Simulation summary

monoclinic Na<sub>3</sub>Ba<sub>2</sub>NbN<sub>4</sub> in C2/c, #15 was studied in r2SCANh, where its net spin moment equals 0.0 μB/atom.

Pb(OH)2 in Fdd2 was studied in DFT (r2SCAN), where its electronic contribution to the dielectric constant from r2SCAN equals 3.77.

Within DFT (r2SCAN), rhombohedral Ba<sub>6</sub>V<sub>2</sub>W<sub>2</sub>O<sub>17</sub> in R-3m, #166 is found to have an E<sub>form</sub> of -3.0 eV per atom.

monoclinic Zn<sub>3</sub>Fe<sub>3</sub>O<sub>8</sub> in C2/m, #12 was studied in r2SCAN+U, where its density equals 5.45 g/cm³, its E<sub>compound</sub> − E<sub>competing</sub> phases equals 37 meV per atom and its Fermi-level density of states equals 0.19 per eV per atom.